Calculated properties

compound, method, remark, result
Xe(111) covered by GdVO4(100), r2SCAN+rVV10 with HSE06 band edges, 4f levels left out, VBO (GdVO4 relative to Xe) -0.505 eV; CBO (GdVO4 relative to Xe) -3.02 eV
trigonal La2O3(01-11) covered by MnIr(110), r2SCAN+rVV10, -, minimum atom–atom distance between film and substrate 1.89 Å; interface dipole potential step ΔV 1.78 eV
amorphous ZrO2/Tc3Rh interface, r2SCAN, a learned potential made the glass; this method failed a lab check: effective work function on HfO₂, effective work function of the metal on the dielectric 4.29 eV
GaO2H(100) covered by InAs(110), r2SCAN+rVV10 with HSE06 band edges, -, VBO (InAs relative to GaO2H) 3.47 eV; CBO (InAs relative to GaO2H) -1.77 eV
MgS(100) covered by BaPd(111), r2SCAN+rVV10, -, minimum atom–atom distance between film and substrate 2.51 Å; interface dipole potential step ΔV -0.338 eV
Pm-3m AuZn(100) on P4/mbm KAlF4(001), r2SCAN+rVV10, -, minimum atom–atom distance between film and substrate 2.30 Å; interface dipole potential step ΔV 1.90 eV
BaMoO3(110)/LaInO3(100) contact, r2SCAN+rVV10 with HSE06 band edges, this method failed a lab check: a barrier's change between two metals on one substrate, E_c − E_F at the interface 0.726 eV; E_F − E_v at the interface 3.62 eV
TiN(100)/GaS(0001) contact, r2SCAN+rVV10 with HSE06 band edges, this method failed a lab check: a barrier's change between two metals on one substrate, E_c − E_F at the interface 0.193 eV; E_F − E_v at the interface 2.08 eV
Ca5P3O12F(10-11) covered by MgF2(101), r2SCAN+rVV10, -, interface separation energy 0.671 J/m2; minimum atom–atom distance between film and substrate 2.01 Å; interface dipole potential step ΔV 1.07 eV
Ge/ZnxCd1−xS (x = 0.5625) heterostructure on Zn0.5625Cd0.4375S(110), HSE06 with spin–orbit coupling, this method failed a lab check: barrier for electrons, CBO (Zn0.5625Cd0.4375S relative to Ge) -0.107 eV
CuInS2(101) covered by Sr2NBr(0001), r2SCAN+rVV10 with HSE06 band edges, -, VBO (Sr2NBr relative to CuInS2) -0.0164 eV; CBO (Sr2NBr relative to CuInS2) 1.67 eV
Ti2O3(0001) covered by In(101), r2SCAN+rVV10, -, interface separation energy 1.47 J/m2; minimum atom–atom distance between film and substrate 2.79 Å; ΔΦ (In relative to Ti2O3) 0.489 eV